DFT results

crystal	symmetry	method	result
Li$_4$Am(BO$_3$)$_2$	P4$_2$/mnm	r2SCAN meta-GGA	sizes of spin moments (with spin-orbit coupling, Am) 5.96 μB; net spin moment (with spin-orbit coupling) 6.86 μB per formula unit
WPt$_6$Zn	P4/mmm	r2SCAN meta-GGA	sizes of spin moments (with spin-orbit coupling, W) 0.03 μB
cubic Ra2LaRuO6 (radium lanthanum ruthenium oxide)	Fm-3m	r2SCAN meta-GGA	sizes of spin moments (with spin-orbit coupling, Ru) 1.60 μB
NiTeF2	R-3m	r2SCAN+U+rVV10	sizes of spin moments (with spin-orbit coupling, Ni) 1.75 μB; net spin moment (with spin-orbit coupling) 1.91 μB per formula unit
SrTa$_2$F$_{11}$	Ibam	r2SCAN meta-GGA	sizes of spin moments (with spin-orbit coupling, Ta) 0.19 μB; net spin moment (with spin-orbit coupling) 0.96 μB per formula unit
Sr$_2$YNpO$_6$	P2$_1$/c	r2SCAN+U	sizes of spin moments (with spin-orbit coupling, Np) 1.70 μB
CsIn$_2$NpI$_6$	R3	r2SCAN+U	sizes of spin moments (with spin-orbit coupling, Np) 3.74 μB; net spin moment (with spin-orbit coupling) 3.89 μB per formula unit
Na$_3$MnNp$_2$Te$_6$	C2/m	r2SCAN+rVV10	sizes of spin moments (with spin-orbit coupling, Mn) 4.50 μB; sizes of spin moments (with spin-orbit coupling, Np) 3.47 μB; net spin moment (with spin-orbit coupling) 11.77 μB per formula unit
BiMnF$_5$	C2/c	r2SCAN+U	sizes of spin moments (with spin-orbit coupling, Mn) 4.27 μB
Hf2MnFe3	P63/mmc	r2SCAN meta-GGA	sizes of spin moments (with spin-orbit coupling, Hf) 0.64 μB; sizes of spin moments (with spin-orbit coupling, Mn) 2.75 μB; sizes of spin moments (with spin-orbit coupling, Fe) 2.37 μB; net spin moment (with spin-orbit coupling) 7.21 μB per formula unit
GdPu$_2$H$_8$	Immm	r2SCAN meta-GGA	sizes of spin moments (with spin-orbit coupling, Gd) 6.81 μB; sizes of spin moments (with spin-orbit coupling, Pu) 4.22 μB
Tl$_3$Np$_2$VSe$_6$	C2/m	r2SCAN+rVV10	sizes of spin moments (with spin-orbit coupling, Np) 3.32 μB; sizes of spin moments (with spin-orbit coupling, V) 2.43 μB; net spin moment (with spin-orbit coupling) 9.73 μB per formula unit
Cs$_2$PaUSe$_4$	P2/m	r2SCAN+rVV10	sizes of spin moments (with spin-orbit coupling, Pa) 1.18 μB; sizes of spin moments (with spin-orbit coupling, U) 2.51 μB
ordered ScI$_{1.5}$Cl$_{0.5}$	C2/m	r2SCAN+rVV10	sizes of spin moments (with spin-orbit coupling, Sc) 0.56 μB
V5Mn4Ir	P4/mmm	r2SCAN meta-GGA	sizes of spin moments (with spin-orbit coupling, Mn) 2.76 μB; sizes of spin moments (with spin-orbit coupling, Ir) 0.15 μB; net spin moment (with spin-orbit coupling) 0.16 μB per formula unit
Rb$_3$Sc$_2$PuS$_6$	C2/m	r2SCAN+rVV10	sizes of spin moments (with spin-orbit coupling, Pu) 4.51 μB; net spin moment (with spin-orbit coupling) 4.85 μB per formula unit
Ta$_2$MoMn	Fm-3m	r2SCAN meta-GGA	sizes of spin moments (with spin-orbit coupling, Ta) 0.22 μB; sizes of spin moments (with spin-orbit coupling, Mo) 0.17 μB; sizes of spin moments (with spin-orbit coupling, Mn) 1.15 μB; net spin moment (with spin-orbit coupling) 0.65 μB per formula unit
Cs$_2$CuAmCl$_6$	Fm-3m	r2SCAN+rVV10	sizes of spin moments (with spin-orbit coupling, Cu) 0.17 μB; sizes of spin moments (with spin-orbit coupling, Am) 5.72 μB; net spin moment (with spin-orbit coupling) 5.84 μB per formula unit
TiTa$_4$	R-3m	r2SCAN meta-GGA	sizes of spin moments (with spin-orbit coupling, Ti) 0.31 μB; net spin moment (with spin-orbit coupling) 0.45 μB per formula unit
Rb$_2$NiPu$_3$O$_{12}$	P-1	r2SCAN+U	sizes of spin moments (with spin-orbit coupling, Ni) 1.64 μB; net spin moment (with spin-orbit coupling) 5.81 μB per formula unit
Ra$_3$CoNb$_2$O$_9$	P-3m1	r2SCAN+U	sizes of spin moments (with spin-orbit coupling, Co) 2.67 μB
Ca$_2$LuReO$_6$	P2$_1$/c	r2SCAN meta-GGA	sizes of spin moments (with spin-orbit coupling, Re) 0.87 μB
Ca$_2$FeTeO$_6$	P-1	r2SCAN+U	sizes of spin moments (with spin-orbit coupling, Fe) 3.40 μB
CuSnF$_6$	C2/c	r2SCAN meta-GGA	sizes of spin moments (with spin-orbit coupling, Cu) 0.80 μB; net spin moment (with spin-orbit coupling) 1.00 μB per formula unit